Formula; System; Method; Remark; Result
cyclo[CH2CH2CH2CH2CHCH]* + * → cyclo[CH2CH2CH2CHCHCH]* + H* over Ru(0001); -; harmonic transition-state theory on optB88-vdW//rev-vdW-DF2; the same calculation in rev-vdW-DF2 missed its lab check on barriers; "log10 of the forward rate constant in s⁻¹ (200 °C) 12.1; log10 of the forward rate constant in s⁻¹ (300 °C) 12.3; log10 of the forward rate constant in s⁻¹ (400 °C) 12.4; log10 of the backward rate constant in s⁻¹ (300 °C, per site at unit coverages) 6.4; log10 of the reaction probability per collision from the gas (300 °C) 0.0"
dissociation of adsorbed SiH2F into adsorbed SiHF and adsorbed H on the Si-terminated (021) surface of C49-TiSi2 (indexed with a < c < b); -; harmonic transition-state theory on RPBE//rev-vdW-DF2; the surface itself rearranges; "log10 of the forward rate constant in s⁻¹ (200 °C) 7.6; log10 of the forward rate constant in s⁻¹ (300 °C) 8.5; log10 of the forward rate constant in s⁻¹ (400 °C) 9.1; log10 of the backward rate constant in s⁻¹ (300 °C, per site at unit coverages) 6.5"
surface reaction Mo(CH2CHCH2)(ads) + H(ads) → Mo(ads) + CH3CHCH2(ads) on Mo(321); -; harmonic transition-state theory on optB88-vdW//rev-vdW-DF2; "the same calculation in rev-vdW-DF2 missed its lab check on barriers; the saddle is only one stage's, and another may be higher; DFT didn't follow the whole path"; "log10 of the forward rate constant in s⁻¹ (200 °C, per site at unit coverages) 0.4; log10 of the forward rate constant in s⁻¹ (300 °C, per site at unit coverages) 2.7; log10 of the forward rate constant in s⁻¹ (400 °C, per site at unit coverages) 4.3; log10 of the backward rate constant in s⁻¹ (300 °C, per site at unit coverages) 9.8"
CH3CHC(a) → CH2CHC(a) + H(a) on the Ir(111) facet; -; harmonic transition-state theory on r2SCAN+rVV10//rev-vdW-DF2; the same calculation in rev-vdW-DF2 missed its lab check on barriers; "log10 of the forward rate constant in s⁻¹ (200 °C) 5.9; log10 of the forward rate constant in s⁻¹ (300 °C) 7.1; log10 of the forward rate constant in s⁻¹ (400 °C) 7.9; log10 of the backward rate constant in s⁻¹ (300 °C, per site at unit coverages) 6.5"
reaction Ti(N(CH3)2)2Cl2* + H* → Ti(N(CH3)2)Cl2* + HN(CH3)2* on Al-terminated γ-TiAl(110); -; harmonic transition-state theory on optB88-vdW//rev-vdW-DF2; the same calculation in rev-vdW-DF2 missed its lab check on barriers; "log10 of the forward rate constant in s⁻¹ (200 °C, per site at unit coverages) -1.7; log10 of the forward rate constant in s⁻¹ (300 °C, per site at unit coverages) 1.2; log10 of the forward rate constant in s⁻¹ (400 °C, per site at unit coverages) 3.3; log10 of the backward rate constant in s⁻¹ (300 °C, per site at unit coverages) 4.1"
dissociation of adsorbed Rh(CH2CHCH2)3 to adsorbed Rh(CH2CHCH2)2 and CH2CHCH2 on the Rh(111) surface with NH preadsorbed at a coverage of 5.7 nm⁻²; 1.57 nm² cell; harmonic transition-state theory on rev-vdW-DF2; "this method missed its lab check on clean surfaces' barriers; no saddle, and the path may rise further; may be too fast, as any rise to the separated fragments isn't counted"; "log10 of the forward rate constant in s⁻¹ (200 °C) 4.9; log10 of the forward rate constant in s⁻¹ (300 °C) 6.3; log10 of the forward rate constant in s⁻¹ (400 °C) 7.3"
the reaction CHCC* → CH* + C2* on Al/Ir-terminated IrAl(110); -; harmonic transition-state theory on RPBE//rev-vdW-DF2; -; "log10 of the forward rate constant in s⁻¹ (200 °C) 4.3; log10 of the forward rate constant in s⁻¹ (300 °C) 5.8; log10 of the forward rate constant in s⁻¹ (400 °C) 6.9; log10 of the backward rate constant in s⁻¹ (300 °C, per site at unit coverages) 3.0"
CH3N(CH)CH3(a) → CH3N(CH)CH2(a) + H(a) on the Cu(111) facet; -; harmonic transition-state theory on RPBE//rev-vdW-DF2; -; "log10 of the forward rate constant in s⁻¹ (200 °C) 0.3; log10 of the forward rate constant in s⁻¹ (300 °C) 2.3; log10 of the forward rate constant in s⁻¹ (400 °C) 3.8; log10 of the backward rate constant in s⁻¹ (300 °C, per site at unit coverages) 8.2"
the reaction W(CH3)3(CH)* → W(CH3)3* + CH* on W(110); -; harmonic transition-state theory on optB88-vdW//rev-vdW-DF2; the same calculation in rev-vdW-DF2 missed its lab check on barriers; "log10 of the forward rate constant in s⁻¹ (200 °C) 6.3; log10 of the forward rate constant in s⁻¹ (300 °C) 7.4; log10 of the forward rate constant in s⁻¹ (400 °C) 8.1; log10 of the backward rate constant in s⁻¹ (300 °C, per site at unit coverages) 4.6"